Task: estimate the r2SCAN+rVV10 result for monoclinic CaAg₂PuCl₈ (P2/m).
Answer: formation energy -1.8 eV atom⁻¹

Task: estimate the DFT (r2SCAN) result for cubic Ga₄GeS₄ (Pa-3).
Answer: formation energy -0.7 eV atom⁻¹

Q: What does DFT (r2SCAN) give for orthorhombic Zr₃NiIr₂ZnAl₂ (Amm2)?
A: The minimum nickel–aluminum bond distance d_min is 2.44 Å, the minimum nickel–zinc bond distance d_min is 2.50 Å, the minimum iridium–aluminum bond distance d_min is 2.71 Å and the minimum zirconium–iridium bond distance d_min is 2.75 Å.

Task: estimate the r2SCAN+U result for monoclinic LaMnF₇ (P2₁/c).
Answer: average QTAIM charge of La 2.44 e, average QTAIM charge of Mn 2.31 e and average QTAIM charge of F -0.68 e

Task: estimate the DFT (r2SCAN) result for LaAsO (P21/m).
Answer: ε_2^inter(0.5 eV) 32, ε_2^inter(0.75 eV) 17, ε_2^inter(1 eV) 4.0, ε_2^inter(1.25 eV) 1.5, ε_2^inter(1.5 eV) 1.1 and ε_2^inter(2 eV) 1.2

Q: What does r2SCAN+rVV10 give for tetragonal Ba₅Bi₂O₂ (P4/mmm)?
A: The m_h* (ab plane) is 0.24 m_0 and the hole effective mass along c is 0.54 m_0.

Q: What does DFT (r2SCAN) give for orthorhombic V₆WRu (Amm2)?
A: The shear modulus μ is 55.6 GPa, the Young's modulus E is 154 GPa, the lateral contraction ratio ν is 0.39, the crystal density is 9.07 g/cm3, the bulk modulus is 226 GPa and the universal elastic anisotropy (A_U) is 1.1.

Q: What does DFT (r2SCAN) give for SrH2BrF8 (P-1)?
A: The average electron effective mass is 37.00 m_0.

Task: estimate the DFT (r2SCAN) result for hexagonal BaIr₂Ga₉ (P6/mmm).
Answer: stiffness matrix element C11 171 GPa, stiffness matrix element C12 84.8 GPa, stiffness matrix element C13 44.8 GPa, stiffness matrix element C33 128 GPa and stiffness matrix element C44 54.6 GPa

Q: What does r2SCAN shifted to the HSE06 gap give for monoclinic NaTi₂O₂(AsO₄) (C2/c)?
A: The n(589 nm) at 23° from the a axis is 1.95, the refractive index for 589 nm light polarised parallel to the b-axis is 1.96 and the refractive index at 41° from [001] at a wavelength of 589 nm is 2.14.

Q: What does DFT (r2SCAN) give for orthorhombic RhCuGe₂ (Pmc2₁)?
A: The unscreened plasma frequency is 4.37 eV, the rms Fermi velocity ⟨v_F²⟩^(1/2) is 6.17 ×10⁵ m/s, the product of resistivity and mean free path is 17.3 ×10⁻¹⁶ Ω m², the lowest plasma frequency ω_p is 2.63 eV, the maximum plasma frequency is 5.05 eV and the product of bulk resistivity and mean free path (ρ_0λ) along the optimal axis is 13.0 ×10⁻¹⁶ Ω m².

Task: estimate the DFT (r2SCAN) result for triclinic Sr₂RhRuO₈ (P1).
Answer: electron mass 5° off the [110] direction 1.8 m_0 and electron mass 13° off the [1−10] direction 3.6 m_0

Q: What does DFT (r2SCAN) give for orthorhombic Sr₃PdZn₂ (Pnma)?
A: The calculated electronic band gap is 0.0 eV.

Q: What does DFT (r2SCAN) give for hexagonal HoPtSn (P-62m)?
A: The reflectance at 450 nm is 40 %, the reflectance at 550 nm is 48 %, the reflectance at 633 nm is 55 % and the reflectance at 650 nm is 55 %.

Q: What does r2SCAN+SOC give for orthorhombic CsLaMgSe₃ (Cmcm)?
A: The valence-band spin splitting Δ_v is 0.00 meV, the valence-band spin-splitting coefficient α is 0.00 eV Å, the conduction-electron spin splitting is 0.00 meV and the k-linear conduction-band spin-splitting coefficient is 0.00 eV Å.

Q: What does DFT (r2SCAN) give for Sc6Ni7Zn16 (Fm-3m)?
A: The average Bader volume of Sc is 12.6 Å³, the average Bader volume of Ni is 15.0 Å³ and the average Bader volume of Zn is 15.1 Å³.

Q: What does DFT (r2SCAN) give for orthorhombic Y₃Rh₂Ga₉ (Immm)?
A: The Ga–Ga nearest-neighbor distance is 2.53 Å, the minimum rhodium–gallium bond distance d_min is 2.59 Å, the minimum yttrium–rhodium bond distance d_min is 3.00 Å and the minimum yttrium–gallium bond distance d_min is 3.05 Å.

Task: estimate the DFT (r2SCAN) result for Y12Fe6Al (Im-3).
Answer: average QTAIM charge of Y 1.16 e, average QTAIM charge of Fe -1.78 e and average QTAIM charge of Al -2.49 e

Task: estimate the hybrid DFT (HSE06) result for tetragonal Li₂GaAlTe₄ (I-4).
Answer: calculated electronic band gap 2.5 eV

Q: What does r2SCAN+SOC give for FrGaH4 (P42/nmc)?
A: The r2SCAN gap with SOC is 5.04 eV.

Q: What does DFT (r2SCAN) give for tetragonal Pd₂CuIn (I4/mmm)?
A: The bulk modulus B_0 is 154 GPa.

Q: What does DFT (r2SCAN) give for tetragonal Ba₂CrO₅ (I4mm)?
A: The m_h* (ab plane) is 4.7 m_0 and the hole effective mass along c is 20 m_0.

Task: estimate the DFT (r2SCAN) result for tetragonal CaIrAlSi₂ (I-4m2).
Answer: Ca 3d partial density of states at the Fermi level per eV per Ca atom 0.25, Ir 5d partial density of states at the Fermi level per eV per Ir atom 0.38, Al 3p partial density of states at the Fermi level per eV per Al atom 0.089 and Si 3p partial density of states at the Fermi level per eV per Si atom 0.19

Task: estimate the r2SCAN+U shifted to the HSE06 gap result for alpha-manganese sulfate.
Answer: refractive index at 589 nm for light polarized along a 1.67, refractive index for 589 nm light polarised parallel to the b-axis 1.68 and refractive index n in the crystallographic c direction at λ = 589 nm 1.69